Computed values

the gas-phase ion-pair formation e⁻ + SnH2Me2 → SnHMe2⁺ + H⁻ + e⁻ was studied in r2SCAN-D4//ωB97X-D3(BJ) (remark: not checked against measurements), where its thermochemical threshold at 0 K equals 9.21 eV.
Within B2GP-PLYP-D3(BJ)//ωB97X-D3(BJ), the reaction CF2BrI(g) + e⁻ → CF2Br⁺(g) + I⁻(g) + e⁻ (remark: not checked against measurements) is found to have a thermochemical threshold at 0 K of 7.44 eV.
Within B2GP-PLYP-D3(BJ)//ωB97X-D3(BJ), the dissociation of an isolated CBrI2 molecule into CI2 and Br⁻ upon capture of a free electron (remark: not checked against measurements) is found to have a thermochemical threshold at 0 K of -0.72 eV.
the reaction NHBr2(g) + e⁻ → NBr2⁺(g) + H⁻(g) + e⁻ was studied in B2GP-PLYP-D3(BJ)//ωB97X-D3(BJ) (remark: not checked against measurements), where its thermochemical threshold at 0 K equals 12.39 eV.
Within B2GP-PLYP-D3(BJ)//ωB97X-D3(BJ), the gas-phase dissociative ionization e⁻ + WCp(CO)(NO) → WCp(CO) + NO⁺ + 2 e⁻ (remark: not checked against measurements; a ground state's spin is unsure) is found to have a thermochemical threshold at 0 K of 14.03 eV.
the gas-phase ion-pair formation e⁻ + SiMe2(tBu) → SiMe(tBu)⁺ + CH3⁻ + e⁻ was studied in ωB97M-V//ωB97X-D3(BJ) (remark: not checked against measurements), where its thermochemical threshold at 0 K equals 9.99 eV.
Within CCSD(T)//ωB97X-D3(BJ), the gas-phase electron–CF2BrCF2Br collision process yielding the CF2BrCF2⁺ fragment ion, a neutral Br atom and 2 free electrons (parent molecule: 1,2-dibromotetrafluoroethane) is found to have a thermochemical threshold at 0 K of 11.67 eV.
Within CCSD(T)//ωB97X-D3(BJ), the gas-phase dissociative electron attachment e⁻ + HCOOMe → O2CH + CH3⁻ (parent molecule: methyl formate) (remark: not checked against measurements) is found to have a thermochemical threshold at 0 K of 3.84 eV.
Within PBE0-D3(BJ)//ωB97X-D3(BJ), the gas-phase electron–IrFCl3 collision process yielding the IrCl3⁺ fragment ion, a neutral F atom and 2 free electrons (remark: not checked against measurements; a ground state's spin is unsure) is found to have a thermochemical threshold at 0 K of 12.55 eV.
Within ωB97M-V//ωB97X-D3(BJ), the GaH⁻ + NH3 channel of dissociative attachment to GaH(NH3) in the gas phase (remark: not checked against measurements) is found to have a thermochemical threshold at 0 K of 0.32 eV.
the dissociation of an isolated WH2F3 molecule into WHF3 and H⁻ upon capture of a free electron was studied in r2SCAN-D4//ωB97X-D3(BJ) (remark: not checked against measurements), where its thermochemical threshold at 0 K equals 1.58 eV.
Within r2SCAN-D4//ωB97X-D3(BJ), the gas-phase dissociative ionization e⁻ + SnMe(vinyl) → Sn(vinyl)⁺ + CH3 + 2 e⁻ (remark: not checked against measurements) is found to have a thermochemical threshold at 0 K of 8.99 eV.
the gas-phase dissociative ionization e⁻ + SiMe3I → SiMe3⁺ + I + 2 e⁻ was studied in r2SCAN-D4//ωB97X-D3(BJ) (remark: not checked against measurements), where its thermochemical threshold at 0 K equals 9.71 eV.
Within ωB97M-V//ωB97X-D3(BJ), the gas-phase dissociative electron attachment e⁻ + AlCl3(NCMe) → AlCl3⁻ + MeCN (NCMe: acetonitrile) (remark: not checked against measurements) is found to have a thermochemical threshold at 0 K of -0.02 eV.
the dissociation of an isolated GaClI molecule into GaI and Cl⁻ upon capture of a free electron was studied in r2SCAN-D4//ωB97X-D3(BJ) (remark: not checked against measurements), where its thermochemical threshold at 0 K equals -1.16 eV.
the gas-phase ion-pair formation e⁻ + hfac → CF3CCHC(O)CF3⁺ (rearranged) + O⁻ + e⁻ (parent molecule: the neutral radical of the hexafluoroacetylacetonato ligand) was studied in ωB97M-V//ωB97X-D3(BJ) (remark: not checked against measurements), where its thermochemical threshold at 0 K equals 12.31 eV.
the Ru(C2H4)(CO)2⁻ + CO⁺ ion-pair channel of gas-phase Ru(C2H4)(CO)3 under electron impact was studied in PBE0-D3(BJ)//ωB97X-D3(BJ) (remark: not checked against measurements), where its thermochemical threshold at 0 K equals 14.11 eV.
the dissociative attachment process e + HfH2F → F + HfH2⁻ in the gas phase was studied in B2GP-PLYP-D3(BJ)//ωB97X-D3(BJ) (remark: not checked against measurements; a structure keeps a stray imaginary mode; spin-contaminated), where its thermochemical threshold at 0 K equals 6.64 eV.
the gas-phase electron–SeF2 collision process yielding the SeF⁺ fragment ion, a neutral F atom and 2 free electrons was studied in r2SCAN-D4//ωB97X-D3(BJ) (remark: not checked against measurements), where its thermochemical threshold at 0 K equals 13.31 eV.
Within r2SCAN-D4//ωB97X-D3(BJ), the gas-phase dissociative ionization e⁻ + PO(OH) → P(OH)⁺ + O + 2 e⁻ (remark: not checked against measurements) is found to have a thermochemical threshold at 0 K of 15.56 eV.
the gas-phase dissociative ionization e⁻ + GeMeBr3 → GeMeBr2 + Br⁺ + 2 e⁻ was studied in ωB97M-V//ωB97X-D3(BJ) (remark: not checked against measurements), where its thermochemical threshold at 0 K equals 14.97 eV.
Within ωB97M-V//ωB97X-D3(BJ), OH⁻ formation from RuCl3(OH) by gas-phase DEA with loss of neutral RuCl3 (remark: not checked against measurements) is found to have a thermochemical threshold at 0 K of 0.88 eV.
Within PBE0-D3(BJ)//ωB97X-D3(BJ), the gas-phase ion-pair formation e⁻ + In(OEt) → In⁺ + OEt⁻ + e⁻ (remark: not checked against measurements) is found to have a thermochemical threshold at 0 K of 7.57 eV.
Within r2SCAN-D4//ωB97X-D3(BJ), the gas-phase ion-pair formation e⁻ + Co(CO)4 → Co(CO)3⁻ + CO⁺ + e⁻ (remark: not checked against measurements; the double hybrid and the other functionals disagree) is found to have a thermochemical threshold at 0 K of 13.27 eV.